{"compound": "bare TiN(100) versus amorphous Al2O3 with 7.2 OH per nm²", "system": "initial uptake of tetrakis(dimethylamido)molybdenum after the inhibitor aniline (100 Pa; a full layer wherever it stays), precursor supplied at 10 Pa", "method": "transition-state theory on optB88-vdW//r2SCAN+rVV10 (no better than guessing on published processes)", "remark": "r2SCAN+rVV10 missed its lab check on sticking probabilities; first steps on ideal surfaces, not a film's selectivity; one patch of a glass that a learned potential made; the slab has a lower form; this approach missed its lab check on selectivity; uptake on TiN(100) is rough", "log10 of the uptake rate on TiN(100) over that on Al2O3 (150 °C)": -52.1}